DFT results

Task: estimate the LDA result for GaPO$_{4}$ (#82) (uniaxial strain ε = +3.6% along [110]).
Answer: CBM effective mass 1.12 mₑ

Q: What does GGA-PBE give for BaAl2HfO6 (P4/mmm)?
A: The CBM effective mass is 0.54 mₑ.

Q: What does PBE+D3 give for Zn2SnGeN4 (Pc) (-1.5% biaxial strain in the (010) plane)?
A: The CBM effective mass is 0.12 mₑ.

Q: What does r²SCAN+D4 give for Mg$_{3}$Al$_{2}$O$_{6}$ (#160) (+1.6% biaxial strain parallel to (0001), zero out-of-plane strain)?
A: The CBM effective mass is 0.35 mₑ.

Q: What does GGA-PBEsol give for MgCd$_{3}$Zn$_{4}$O$_{8}$ (#156)?
A: The CBM effective mass is 0.09 mₑ.

Q: What does GGA-PBEsol give for Cu4In3AlO8 (P2/m) (at 6 GPa)?
A: The CBM effective mass is 0.51 mₑ.

Q: What does GGA-PBE give for Cd3S2Se (P3m1) (-1.5% biaxial strain in the (0001) plane)?
A: The CBM effective mass is 0.10 mₑ.

Task: estimate the LDA result for InGa3Se3S (P3m1).
Answer: CBM effective mass 0.10 mₑ